When Sc2MnAl (P4/mmm) is calculated with r²SCAN, the bulk elastic modulus is 72 GPa.
We ran r²SCAN on K3Sb7O9S3 (P63) and found that its bulk elastic modulus is 29 GPa.
When Na3FeO3 (P21/c) is calculated with r²SCAN+U, the bulk elastic modulus is 67 GPa.
We ran r²SCAN on V5Si3N (P63/mcm) and found that its bulk elastic modulus is 216 GPa.